Computed values

Ni2InSb in Pmma, -1% uniaxial strain along [001]
functional: DFT (PBE)
longest distance from Ni to its first shell of neighbours: 2.647 Å
mean transverse strain: 0.346 %